Relaxed structures from a DFT study of an O vacancy holding one H in amorphous In-Ga oxide (In:Ga = 1:1)

They can include metastable forms and reference structures, such as a clean host or a free molecule. Learned potentials proposed many of the starting structures, and made any amorphous part.

A periodic cell (Ga36HIn36O107, charge +1), relaxed in r2SCAN:
180
Lattice="13.2311 0 0 0 13.2311 0 0 0 13.2311" pbc="T T T"
Ga 0.871 3.355 0.047
O 8.376 9.663 0.009
O 3.237 11.678 0.029
In 11.305 1.054 0.189
O 9.154 5.015 0.346
O 6.881 6.775 0.411
In 4.856 10.489 0.445
O 6.679 3.88 0.539
In 11.014 4.216 0.849
O 12.479 5.582 0.93
O 4.312 8.49 0.881
O 12.734 2.534 1.004
O 9.32 11.883 1.039
O 1.787 4.519 1.084
O 4.483 5.736 1.238
Ga 0.199 9.073 1.24
Ga 7.684 5.296 1.325
O 1.775 7.564 1.299
O 6.319 11.545 1.418
In 5.755 2.214 1.466
O 12.28 13.016 1.466
O 11.782 10.067 1.648
O 2.042 0.611 1.87
O 9.876 1.434 1.86
In 7.984 10.379 1.949
Ga 3.321 4.614 2.084
In 5.566 7.271 2.146
O 4.488 0.342 2.264
Ga 2.973 8.782 2.305
O 1.5 9.912 2.283
O 4.065 2.99 2.396
In 0.688 6.008 2.39
Ga 9.397 12.987 2.491
In 2.371 11.804 2.579
In 0.116 1.099 2.748
O 4.002 10.42 2.664
Ga 12.064 11.557 2.723
O 12.834 7.952 2.804
Ga 6.074 12.78 2.826
O 10.387 4.099 2.866
O 7.05 5.83 2.947
Ga 11.017 8.77 2.882
O 6.868 1.378 3.03
O 6.652 8.837 3.1
Ga 3.259 1.501 3.22
O 9.324 9.499 3.216
Ga 10.378 2.359 3.404
O 10.14 7.067 3.39
O 7.92 12.212 3.378
O 2.421 5.355 3.494
O 0.415 12.19 3.523
O 3.972 7.857 3.676
O 10.658 12.363 3.68
O 1.597 2.169 3.913
O 12.743 5.426 3.995
Ga 10.911 5.511 3.975
O 11.929 1.76 4.204
O 11.86 9.932 4.232
In 8.328 7.96 4.256
In 5.136 9.813 4.366
Ga 0.108 8.651 4.496
O 5.528 12.024 4.494
Ga 6.584 5.19 4.636
O 9.285 1.607 4.696
H 8.649 4.555 4.679
O 2.66 12.371 4.675
Ga 7.449 1.85 4.778
O 4.739 5.161 4.823
Ga 3.252 6.407 4.775
O 4.166 1.47 4.905
O 1.421 7.223 5.048
O 1.302 9.854 5.181
O 6.612 3.413 5.316
Ga 1.046 11.665 5.359
In 7.57 11.913 5.429
In 10.914 0.232 5.463
Ga 4.198 12.924 5.471
Ga 1.316 2.692 5.614
O 7.386 6.579 5.572
Ga 13.119 6.052 5.699
In 4.546 3.307 5.847
O 10.94 5.193 5.841
O 6.861 10 5.791
O 12.238 7.865 5.858
O 9.341 8.5 6.041
In 10.816 9.979 5.987
O 12.644 12.332 6.019
O 7.056 0.613 6.113
O 4.105 9.802 6.218
O 0.113 3.929 6.258
In 8.905 5.205 6.387
O 9.529 11.782 6.359
In 2.385 8.673 6.542
O 3.485 6.867 6.616
O 2.64 3.503 6.678
O 1.382 1.287 6.9
In 11.45 3.332 6.971
O 11.607 1.231 7.268
O 9.379 3.345 7.278
O 4.535 12.707 7.26
Ga 13.229 0.181 7.406
O 1.534 11.555 7.35
O 0.239 6.329 7.497
In 5.697 9.879 7.536
Ga 8.378 8.184 7.559
Ga 12.583 7.985 7.729
O 11.975 9.95 7.73
O 4.626 2.391 7.874
In 6.129 0.701 8.036
Ga 2.733 2.005 8.116
O 8.704 6.358 8.146
In 0.897 4.531 8.243
O 6.642 8.17 8.201
O 1.043 8.87 8.156
Ga 8.946 11.504 8.161
O 7.162 11.915 8.341
Ga 3.839 6.377 8.355
O 5.435 5.353 8.517
O 8.97 9.665 8.518
Ga 0.322 10.763 8.656
In 3.151 11.942 8.666
O 7.014 2.551 8.831
O 12.138 4.055 8.824
Ga 8.83 2.801 8.916
O 11.278 7.676 9.02
Ga 5.521 3.617 9.126
O 2.615 5.277 9.143
O 13.057 12.601 9.055
O 3.695 8.048 9.178
O 4.825 10.545 9.342
O 10.304 11.776 9.29
O 2.65 0.595 9.366
O 1.647 2.85 9.444
O 9.433 1.196 9.623
In 6.912 6.513 9.58
In 10.778 9.678 9.598
In 10.098 6.177 9.832
In 11.336 0.202 9.912
O 1.974 10.831 10.037
O 5.674 0.287 10.13
O 9.503 4.044 10.104
In 1.754 8.6 10.117
O 12.878 9.718 10.255
In 6.375 11.583 10.411
Ga 1.3 1.221 10.631
Ga 4.673 8.958 10.595
O 4.692 3.107 10.682
O 8.565 7.377 10.661
O 12.656 1.571 10.831
In 11.805 3.561 10.808
In 2.616 4.105 10.931
O 6.908 4.835 10.98
O 5.742 7.481 11.112
Ga 8.731 0.559 11.234
Ga 5.715 1.686 11.333
O 11.232 5.54 11.412
O 1.346 7.062 11.386
O 8.086 12.073 11.437
O 0.443 4.321 11.732
O 3.169 9.122 11.699
O 10.642 10.249 11.67
O 7.563 1.871 11.788
O 5.852 10.051 11.78
O 1.59 13.069 11.84
O 3.655 5.558 11.912
Ga 1.939 11.242 11.917
O 10.372 13.196 11.923
In 8.495 3.798 11.974
Ga 12.37 9.801 12.066
O 2.109 2.345 12.229
In 7.449 8.238 12.171
In 12.876 6.375 12.272
O 10.538 2.877 12.49
In 5.57 5.364 12.507
Ga 9.344 11.191 12.568
In 2.941 7.274 12.812
O 0.617 10.454 12.907
O 4.974 1.323 12.961
O 12.442 8.254 13.061
In 3.022 0.604 13.227

A periodic cell (Ga36HIn36O107, charge +1), relaxed in HSE06:
180
Lattice="13.2311 0 0 0 13.2311 0 0 0 13.2311" pbc="T T T"
Ga 0.883 3.365 0.042
O 8.338 9.647 0.006
In 11.296 1.077 0.218
O 9.139 4.992 0.362
O 6.874 6.766 0.42
In 4.848 10.495 0.407
O 6.657 3.871 0.572
In 11.019 4.248 0.844
O 12.492 5.591 0.913
O 4.319 8.503 0.879
O 12.755 2.528 0.995
O 9.287 11.857 1.042
O 1.78 4.514 1.105
Ga 0.186 9.078 1.239
Ga 7.665 5.282 1.332
O 4.498 5.731 1.26
O 1.782 7.556 1.289
O 6.293 11.505 1.443
In 5.741 2.203 1.483
O 12.282 13.026 1.464
O 11.784 10.065 1.666
O 2.06 0.57 1.879
O 9.855 1.403 1.856
In 7.961 10.359 1.95
Ga 3.318 4.62 2.09
In 5.561 7.278 2.149
O 1.506 9.912 2.241
O 4.512 0.367 2.255
Ga 2.973 8.781 2.288
O 4.055 2.993 2.399
In 0.689 6.011 2.389
Ga 9.369 12.96 2.496
In 2.344 11.784 2.634
In 0.13 1.093 2.734
O 3.975 10.425 2.67
Ga 12.058 11.571 2.705
O 12.833 7.956 2.802
Ga 6.069 12.765 2.83
O 10.414 4.081 2.853
Ga 11.008 8.762 2.887
O 6.882 1.355 3.013
O 7.049 5.831 2.953
O 6.636 8.82 3.133
Ga 3.26 1.499 3.211
O 9.295 9.439 3.166
Ga 10.373 2.341 3.381
O 10.148 7.048 3.408
O 7.904 12.18 3.401
O 2.42 5.369 3.493
O 0.4 12.179 3.532
O 3.961 7.851 3.659
O 10.648 12.348 3.667
O 1.594 2.146 3.914
O 12.744 5.438 3.992
Ga 10.912 5.487 3.98
O 11.925 1.731 4.155
In 8.332 7.923 4.246
O 11.812 9.898 4.254
In 5.118 9.82 4.356
Ga 0.067 8.634 4.509
O 5.503 12.021 4.49
Ga 6.574 5.186 4.634
O 9.287 1.601 4.682
H 8.703 4.55 4.693
O 2.644 12.357 4.704
Ga 7.452 1.831 4.759
O 4.735 5.155 4.843
Ga 3.252 6.41 4.773
O 4.155 1.464 4.895
O 1.405 7.216 5.06
O 1.257 9.845 5.174
O 6.609 3.4 5.268
In 10.92 0.229 5.428
Ga 1.033 11.652 5.389
In 7.533 11.899 5.459
Ga 4.189 12.926 5.476
Ga 1.321 2.682 5.615
O 7.403 6.551 5.566
Ga 13.098 6.039 5.71
In 4.553 3.288 5.826
O 10.965 5.186 5.847
O 6.778 10.024 5.847
O 12.227 7.843 5.881
O 9.298 8.531 6.033
In 10.79 9.979 6.005
O 12.643 12.342 6.028
O 7.035 0.608 6.095
O 4.045 9.744 6.174
O 0.129 3.925 6.264
In 8.93 5.212 6.395
O 9.514 11.776 6.354
In 2.324 8.645 6.523
O 3.473 6.866 6.616
O 2.657 3.473 6.666
O 1.368 1.289 6.908
In 11.463 3.349 6.99
O 11.593 1.259 7.198
O 9.402 3.375 7.308
O 4.515 12.745 7.266
Ga 13.186 0.221 7.402
O 1.547 11.506 7.36
O 0.22 6.313 7.508
In 5.572 9.693 7.522
Ga 8.398 8.196 7.582
Ga 12.576 7.975 7.746
O 11.973 9.942 7.719
O 4.64 2.393 7.859
In 6.141 0.702 8.039
Ga 2.742 1.999 8.105
O 8.732 6.369 8.148
In 0.912 4.534 8.247
O 6.666 8.124 8.209
O 1.039 8.848 8.169
Ga 8.968 11.538 8.167
Ga 3.849 6.378 8.351
O 7.236 12.047 8.402
O 5.44 5.351 8.545
O 8.977 9.692 8.521
Ga 0.308 10.771 8.645
In 3.15 11.949 8.659
O 7.03 2.554 8.824
O 12.173 4.031 8.834
Ga 8.846 2.806 8.932
O 11.269 7.695 9.037
O 13.044 12.611 9.029
Ga 5.522 3.6 9.102
O 2.615 5.301 9.148
O 3.744 8.071 9.141
O 4.857 10.55 9.298
O 10.335 11.789 9.29
O 2.639 0.596 9.355
O 1.69 2.869 9.442
In 6.923 6.494 9.601
In 10.783 9.7 9.597
O 9.478 1.222 9.652
In 10.102 6.191 9.845
In 11.359 0.189 9.97
O 1.994 10.841 10.047
O 5.661 0.301 10.14
O 9.503 4.063 10.117
In 1.794 8.621 10.105
O 12.87 9.76 10.241
In 6.391 11.609 10.382
Ga 1.319 1.256 10.631
Ga 4.708 8.979 10.589
O 4.716 3.122 10.675
O 8.571 7.364 10.667
O 12.678 1.595 10.794
In 11.83 3.574 10.816
In 2.641 4.117 10.928
O 6.924 4.863 11.038
O 5.772 7.507 11.102
Ga 8.747 0.565 11.241
Ga 5.721 1.693 11.341
O 11.264 5.554 11.393
O 1.343 7.101 11.376
O 8.098 12.085 11.442
O 0.464 4.335 11.732
O 3.202 9.086 11.675
O 10.634 10.252 11.675
O 7.577 1.881 11.782
O 5.848 10.098 11.752
O 1.576 13.111 11.848
O 10.392 0 11.942
O 3.658 5.56 11.941
Ga 1.916 11.292 11.902
In 8.507 3.801 11.976
Ga 12.372 9.816 12.052
O 2.128 2.365 12.229
In 7.462 8.2 12.178
In 12.893 6.391 12.263
O 10.568 2.905 12.502
In 5.564 5.344 12.54
Ga 9.313 11.162 12.574
In 2.936 7.288 12.798
O 0.611 10.479 12.883
O 4.964 1.35 12.964
O 12.457 8.27 13.046
In 3.029 0.603 13.228
O 3.273 11.697 13.171
